Calculated properties

Crystal & Symmetry & Case & experiment & Theory & Remark & Result \\
\hline
tetragonal Hf$_2$GaSb$_3$ & P-4m2 & pressurized to 4.5 GPa & - & HISS & - & calculated band-gap energy 0.0 eV \\
rhombohedral In$_2$Al$_5$As$_6$Bi & R3m & - & - & DFT-HSE06 & - & calculated band-gap energy 0.0 eV \\
hexagonal Ti$_3$Al & P6$_3$/mmc & - & formation enthalpy = -23.5 kcal/mol (298 K) & OFR2 & doubtful: it includes the strain energy of another functional's geometry & formation energy -0.3 eV per atom \\
monoclinic CaCdH$_2$O$_2$F$_2$ & Pm & - & - & DFT-r2SCAN & - & static dielectric constant ε$_0$ 7 \\
Y2PdGe & Amm2 & - & - & DFT-r2SCAN & without LO-TO splitting & top zone-centre optical mode 191 cm⁻¹ \\
trigonal BAl$_2$P$_2$Sb & P3m1 & - & - & DFT-PBEsol & - & calculated band-gap energy 0.7 eV \\
rhombohedral MgHgS$_2$ & R3m & - & - & N12 & - & cell volume per atom 24 Å³/atom \\
Ga3AlPAs3 & P3m1 & - & - & DFT-r2SCAN & - & formation energy -0.5 eV per atom \\